Simulation summary

alpha-calcium tetrahydroborate (Fddd) was studied in r2SCAN + SOC, where its r2SCAN gap with the coupling equals 5.38 eV.
Mg2CrV3O8 (R-3) was studied in r2SCAN+U, where its electrons per atom (filled shells, Cr 3d) equals 4.1, its band centre from the valence band top (filled shells, Cr 3d) equals -3.14 eV, its electrons per atom (filled shells, V 3d) equals 3.1, its band centre from the valence band top (filled shells, V 3d) equals -2.59 eV, its electrons per atom (filled shells, O 2p) equals 5.2 and its band centre from the valence band top (filled shells, O 2p) equals -4.58 eV.
Fe₂MgRbCl₈ (C2/m) was studied in r2SCAN+U+rVV10, where its net moment equals 0.8 μB/atom.
CdCu₂SiTeS₃ (Cm) was studied in r2SCAN, where its mean Bader charge (Cu) equals 0.46 e, its mean Bader charge (Cd) equals 0.86 e, its mean Bader charge (Si) equals 2.19 e, its mean Bader charge (Te) equals -0.52 e and its mean Bader charge (S) equals -1.15 e.
Within HSE06, PaCsF₆ (R3̄) is found to have a theoretical band gap of 6.7 eV.
La6Co3Ag (P21/m) was studied in r2SCAN, where its energy of formation equals 0.0 eV/atom.
CuMg₁₁Y (C2/m) was studied in r2SCAN, where its elastic constant (C11) equals 90.2 GPa, its elastic constant (C12) equals 20.0 GPa, its elastic constant (C13) equals 21.6 GPa, its elastic constant (C22) equals 84.2 GPa, its elastic constant (C23) equals 31.8 GPa and its elastic constant (C33) equals 83.1 GPa.
Within r2SCAN+rVV10, C₁₅H₁₆IN₃O₅ (P1̄) is found to have a nearest neighbours (C–I) of 2.17 Å.